| compound | space group | system | method | remark | E − E(Cm order, 67% unlike pairs) [meV atom⁻¹] |
|---|---|---|---|---|---|
| triclinic Ag2 Cd1 S1 Sn1 Te3 | P1, No. 1 | - | MS-B86bl | doubtful: it includes the strain energy of another functional's geometry | -3.935 |
| MgCu2SiSSe3 | Cm | Cm order with 50% unlike pairs | DFT (PBEsol) | - | 22.15 |
| monoclinic Co6 Fe3 Ni2 Pd4 | Cm, No. 8 | Cm ordering, 33% unlike pairs | EAM (force field) | - | 7.658 |
| triclinic Ag2 S1 Se3 Si1 Zn1 | P1, No. 1 | - | DFT (PBEsol) | - | -31.22 |
| monoclinic As3 Cd1 In2 P1 Sn1 | Cc, No. 9 | - | CAM-B3LYP | doubtful: it includes the strain energy of another functional's geometry | 19.01 |
| triclinic Cd1 Cu2 Ge1 S3 Se1 | P1, No. 1 | P1 ordering, 50% unlike pairs | BLYP | doubtful: it includes the strain energy of another functional's geometry | 17.04 |
| monoclinic Cd2 Ga1 Li1 S1 Se3 | Cm, No. 8 | Cm ordering, 50% unlike pairs | PET-OMat-S+D3(BJ) (machine-learned potential) | - | 19.82 |
| Li2HgSiS3Se | Cm | Cm order with 50% unlike pairs | HSE06 hybrid DFT | - | 11.50 |
| monoclinic Cd2 S1 Se1 Te3 Zn3 | Cm, No. 8 | Cm ordering, 56% unlike pairs | Stillinger-Weber (force field) | - | 0.342 |
| monoclinic Ag2 Cu1 Nb1 S3 Te1 | Cc, No. 9 | - | HSE06 hybrid DFT | - | 10.83 |
| Li2HgSiSSe3 | Cm | Cm order with 50% unlike pairs | vdW-DF2 | doubtful: it includes the strain energy of another functional's geometry | 15.47 |
| monoclinic Cs3 P1 S2 Se1 | Cc, No. 9 | - | DFT (PBEsol) | - | -0.873 |
| triclinic Ag1 Ga1 Mg2 Se1 Te3 | P1, No. 1 | - | MS1 | doubtful: it includes the strain energy of another functional's geometry | 7.219 |
| monoclinic Cu1 Ga1 Hg2 S1 Se3 | Cm, No. 8 | Cm ordering, 50% unlike pairs | M06-SX | doubtful: it includes the strain energy of another functional's geometry | -9.175 |
| triclinic Cd1 Cu2 S3 Se1 Sn1 | P1, No. 1 | - | PET-OMAD-S (machine-learned potential) | - | 3.589 |